First-principles data

formula; space group; case; functional; remark; result
gas-phase dissociative ionization e⁻ + GaMe(dmae) → Ga(dmae) + CH3⁺ + 2 e⁻; -; dmae: 2-dimethylaminoethoxo; B2GP-PLYP-D3(BJ)//ωB97X-D3(BJ); not checked against measurements; 0 K thermochemical threshold energy 10.82 eV
cubic diamond (C); -; substitutional In dopant (In_C), q = -1, defect density 1×10²⁰ cm⁻³, without phonon-carrier scattering; PBEsol (partly with r2SCAN force constants) + T-matrix and Boltzmann transport; "the same calculation in r2SCAN missed its lab check on dopants that give free carriers; from a small supercell, whose images affect the defect strongly"; "mean phonon-defect scattering rate τ⁻¹ at 4 THz from the mass perturbation VM alone 6.1 ns⁻¹; mean phonon-defect scattering rate τ⁻¹ at 6 THz from the mass perturbation VM alone 110 ns⁻¹; mean phonon-defect scattering rate τ⁻¹ at 8 THz from the mass perturbation VM alone 860 ns⁻¹; mean phonon-defect scattering rate τ⁻¹ at 12 THz from the mass perturbation VM alone 100 ns⁻¹; mean phonon-defect scattering rate τ⁻¹ at 16 THz from the mass perturbation VM alone 60 ns⁻¹; mean phonon-defect scattering rate τ⁻¹ at 24 THz from the mass perturbation VM alone 80 ns⁻¹"
first transition state in the aqueous cleavage of the Si-O bond of Si(OSi(OH)3)(OH)2-OSi(OH)3 (a cluster model of SiO2) by water; -; "3 further explicit waters, in pure water, associative path; at this point: Si-O forms and 2 H transfers"; ωB97M-V/SMD//B3LYP-D4; -; "WBI(Si–O_leaving) 0.61; IAO charge on the central Si atom 1.87 e; IAO charge on the leaving O -1.02 e; Wiberg bond order (WBO) of the forming silicon–oxygen bond 0.50"
6.25 cat.% La + 6.25 cat.% Y co-doped tetragonal HfO₂ (P42/nmc) with compensating O vacancies on 3.12% of O sites; -; zero stress, one Hf₂₈La₂Y₂O₆₂ special quasirandom structure (SQS); HSE06 on r2SCAN+rVV10 geometries; "not checked against measurements; the tetragonal cell is distorted, and is tetragonal only on average"; computed band-gap energy (counting any defect levels) 5.89 eV
MgO; -; Ge incorporated on the Mg sublattice (Ge_Mg), uncharged; DFT-HSE06; -; on-site IFC of Ge (isotropic) 11.2 eV/Å²
hydrogenated amorphous silicon nitride (SiN:H) with 20% H (modelled as Si44N62H26); -; one CO molecule, at one cell's bottleneck, in a ring of 9 Si and 9 N atoms, centred 1.87 Å from the nearest atom of the undisturbed glass, closest contact C to H 1.84 Å; rev-vdW-DF2 on r2SCAN+rVV10 geometries; "not checked against measurements; the glass is a bond-switching model; for the intact gas, which may also react with the glass"; "permeation barrier (highest point on the lowest-barrier path through the glass, relative to the free gas) 1.15 eV; Ea for diffusion (highest transition state on the easiest route through the glass vs. the most stable site) 1.60 eV"
m-HfO₂; -; H incorporated on the O sublattice (H_O), O site with CN = 3, H off-center, q = -1, defect conc. 1E20/cm3, excl. free-carrier scattering, direction-averaged; r2SCAN + T-matrix and Boltzmann transport; "this method missed its lab check on dopants that give free carriers; the defect's scattering is probably a little low; the change in the bonds probably reaches beyond the atoms calculated; the host's anharmonic force constants fit less well than usual"; "lattice thermal conductivity κL at 200 K 14.3 W/mK; lattice thermal conductivity κL at 400 K 7.80 W/mK; lattice thermal conductivity κL at 600 K 5.56 W/mK"
gaseous AlH2(NCO)⁻; -; doublet, anion of: dihydrido(isocyanato)aluminium; ωB97X-D3(BJ); -; "energy of zero-point vibrations 0.685 eV; minimum harmonic frequency ω_min 62 1/cm; highest harmonic frequency ω_max 2346 1/cm"
wurtzite AlN with Zn on 4.17% of the cation sites and Si on 4.17% of the cation sites; -; stress-free, one quasi-random Al44Zn2Si2N48 cell; r2SCAN+rVV10; -; "average effective coordination number of N 3.9; mean N bond length 1.884 Å"
the gas-phase ligand exchange MoOCl4 + Si2H6 → MoH(O)Cl3 + SiH3SiH2Cl; -; -; ωB97X-D3(BJ); -; "ΔSr(T = 298 K, P = 1 bar) 33.1 J/(mol K); zero-point energy correction to the reaction enthalpy 3.1 kJ mol⁻¹"
amorphous Ga₂O₃; -; "Ga atom (bonded to 4 O; 3.04 Å from the defect) at an O vacancy holding one H (charge +1; as H on metal; the missing O was bonded to 3 Ga; nearest metals Ga at 1.8 Å, Ga at 2.0 Å, Ga at 2.9 Å, Ga at 3.0 Å and Ga at 3.4 Å)"; DFT-r2SCAN; "such values missed their lab check; a learned potential made the glass"; "C_Q(⁷¹Ga) -19.7 MHz; ηQ 0.33"
amorphous InGaZnO₄; -; O atom (bonded to 1 Ga and 3 Zn at 1.84 to 2.27 Å), quenched sample no. 7, free of defects; DFT-r2SCAN; "such values missed their lab check; a learned potential made the glass"; "¹⁷O C_Q 2.15 MHz; ηQ 0.64"
amorphous TiO₂ with 4.1 OH/nm²; -; "reaction [C2H5O]* + Ru(tmm)(CO)3 → [C2H5O]Ru(tmm)(CO)2* + CO (Ru(tmm)(CO)3 = tricarbonyl(trimethylenemethane)ruthenium) at a full inhibitor layer of ethanol (bound by EtOH + OH* → C2H5O* + H2O; 4.1 per nm²), less one molecule per cell,, surface cell area 1.46 nm², p = 10 Pa"; transition-state theory on optB88-vdW//r2SCAN+rVV10; "not checked against measurements; an unconfirmed saddle; one patch of a glass that a learned potential made; with estimated vibrations"; "lg(r_net / s⁻¹) per site, competing pathways excluded, T = 150 °C -10.7; lg(r_net / s⁻¹) per site, competing pathways excluded, T = 250 °C -8.9; lg(r_net / s⁻¹) per site, competing pathways excluded, T = 350 °C -7.6"
the reaction TaF5* + AlCl3* → AlCl3F* + TaF4* on Al-terminated Al3Ta(110); -; -; optB88-vdW//rev-vdW-DF2; this method puts whole depositions too far uphill; reaction energy with each species adsorbed separately -0.24 eV
Zn₃Y; Pnma; at the r2SCAN equilibrium geometry, lattice constants ordered b < a < c; LAK + Boltzmann transport with a constant mean free path; not checked against measurements; "orbital MR (B ⊥ I, Bλ = 100 T nm, three-axis average) 2.3 %; orbital MR (B ⊥ I, Bλ = 1000 T nm, three-axis average) 51 %; orbital Δρ/ρ (B ∥ I, three-axis average, Bℓ = 100 T nm) 0.76 %; orbital Δρ/ρ (B ∥ I, three-axis average, Bℓ = 1000 T nm) 13 %"
CH₃NCCH₂ adsorbate on IrSi(011) with Si termination, indexed with axes b < a < c; -; -; rev-vdW-DF2; this method missed its lab check on binding energies; "Gibbs adsorption energy within the harmonic approximation at 200 °C and 10 Pa -1.15 eV; Gibbs adsorption energy within the harmonic approximation at 300 °C and 10 Pa -0.85 eV; Gibbs adsorption energy within the harmonic approximation at 400 °C and 10 Pa -0.55 eV"